DFT results

With PBEsol, we obtain for a (110)-oriented surface of Fe3CoPtNi [P4mm] (slab thickness = 3.7 Å) a DOS within ~0.2 eV of E_F of 0.933 states/eV per atom and a largest atomic spin magnetic moment of 2.947 μB.

With PBEsol, we obtain for a (10-10) slab of GdLa2O3 (about 9 Å thick, orientation given in the ordered crystal's axes, with yttrium in place of the outermost lanthanum) an average nearest-neighbour interatomic distance of 2.313 Å, a vertical distance between the top and bottom atoms of 7.522 Å and a d_NN between a substituted site and the rest of the film of 2.272 Å.

Calculations on La2Ni3Au4 [Fmmm] with r²SCAN yield a DOS within ~0.4 eV of E_F of 0.528 states/eV per atom.

Calculations on a (110)-oriented surface of Fr2Se3 [Cmc2_1] (slab thickness = 13.0 Å) with HSE06 yield a calculated direct band gap of 2.039 eV.

With mBEEF, we obtain for a (100)-oriented surface of CaFeC [P4/nmm] (slab thickness = 12.0 Å) (remark: doubtful: it includes the strain energy of another functional's geometry) a surface energy per unit area of 1.44 J m⁻².

Calculations on Hf3ZrSe4H8 [R3m] with WC yield a mixing energy relative to HfSeH2 and ZrSeH2 in the R3m structure of -0.289 meV atom⁻¹.

With HSE06, we obtain for a (100) slab of Ta4WC5 (approximately 14 Å thick, {211} in cubic notation) a calculated VBM–CBM gap of 0.00 eV.

With HSE06, we obtain for a (10-10) film of CaLa2Te3 (about 12 Å thick ({211} on the underlying cubic axes), with Lu for the outermost La) a calculated VBM–CBM gap of 0.00 eV.

With r²SCAN, we obtain for the (110) surface of RuPtNi2 [P4/mmm] (7.4 Å film) a surface energy per unit area of 2.59 J m⁻².

With HSE06, we obtain for a (11-20)-oriented surface of Zr4InC2S [P-6m2] (slab thickness = 8.4 Å) a DOS within ~0.2 eV of E_F of 0.459 states/eV per atom.

With r²SCAN+D3(BJ), we obtain for Re2SSe2Te [P-1] a CBM effective mass of 1.40 m0.

Calculations on Al incorporated on the Si sublattice in Ag4Si [Cc] (substituted fraction x = 1/6) with BEEF-vdW (remark: doubtful: it includes the strain energy of another functional's geometry) yield a substitution energy of -0.12 eV.

Calculations on KNa2Pb2Cl8 [P-1] with PBEsol+D3 yield a DOS within ~0.4 eV of E_F of 0.323 states/eV per atom.

Calculations on the (010) surface of Ge3SSeTe [Cm] (4.0 Å film) with HSEsol yield an electron affinity of 3.84 eV.

Calculations on a neutral vacant F site (site 3 of 3) in MgMoF5 [C2/c] (pure-element reservoirs, 28-atom supercell) with PBEsol (remark: not the ground state) yield an E_f of 5.64 eV.

With PBEsol, we obtain for Ba substituting for Sr in SrTiO3 [R-3c] (1 in 8) an a-axis lattice constant of 5.518 Å, a unit cell dimension c of 13.50 Å, a mean dopant-site bond length (CN = 12) of 2.792 Å and a lattice volume change on a per-atom basis of 0.907 %.

With HSE06, we obtain for CaTlBr3 [P21/m] a calculated VBM–CBM gap of 4.48 eV.

Calculations on a (110)-oriented surface of ZrAuZn2 [F-43m] (slab thickness = 6.8 Å) with HSE06 yield a work function Φ of 4.19 eV.

Calculations on Mn2Rh6B [Fm-3m] with HSE06 yield a calculated VBM–CBM gap of 0.00 eV.

Calculations on a (010)-oriented surface of In3AsS3 [Cm] (slab thickness = 10.1 Å) with HSE06 yield a surface energy per unit area of 0.38 J m⁻².

Calculations on P incorporated on the Te sublattice (site 3 of 4) in GeBi4Te7 [P-3m1] (substituted fraction x = 1/21) with rVV10 yield a substitution energy of 1.26 eV.

With r²SCAN+rVV10, we obtain for Pd4CuIn [C2/m] an average volume per atom of 14.9 A^3/atom.

Calculations on Te incorporated on the P sublattice in MgP2H10O10 [P-1] (substituted fraction x = 1/4) with DD-PBE0 (remark: doubtful) yield a calculated largest energy gap near the Fermi level of 4.569 eV.

Calculations on a neutral P vacancy in MgIrP [Pnma] (24-atom cell, from the pure elements) with PET-OMat-S (machine-learned potential) yield an E_f of 0.93 eV.

With r²SCAN, we obtain for a (110)-oriented surface of HfTa4Ir5 [P4/mmm] (slab thickness = 8.1 Å) an average nearest-neighbour interatomic distance of 2.653 Å, a z_max − z_min of the slab's atomic positions of 7.174 Å and a minimum nearest-neighbour distance of 2.585 Å.

Calculations on TiCu3O4 [Cm] with MS-PBEl yield a DOS within ~0.4 eV of E_F of 0.476 states/eV per atom.

With HSE06, we obtain for a neutral Sb interstitial in In3GaSb4 [P-4m2] (32-atom cell, from the pure elements) (remark: doubtful: it includes the strain energy of another functional's geometry) an E_f of 3.29 eV.

With r²SCAN, we obtain for a (11-20)-oriented surface of V4InC2Sb [P-6m2] (slab thickness = 6.1 Å) a surface energy per unit area of 1.97 J m⁻².

With PBEsol, we obtain for Pt incorporated on the Ru sublattice (next to 4 Al and 4 Ti) in Ti3Ru4Al [Pmmm] (substituted fraction x = 1/16) a DOS within ~0.4 eV of E_F of 0.286 states/eV per atom.

Calculations on a (010)-oriented surface of TaRhGe [Pnma] (slab thickness = 3.8 Å) with r²SCAN yield a surface energy per unit area of 2.08 J m⁻².

Calculations on Hf2CrN3 [Immm] with HSE12s yield a calculated VBM–CBM gap of 0.00 eV.

With HSE06+D3(BJ), we obtain for neutral interstitial Bi in InBi2Te4 [R-3m] (pure-element reservoirs, 28-atom supercell) (remark: doubtful: it includes the strain energy of another functional's geometry) an E_f of 0.65 eV.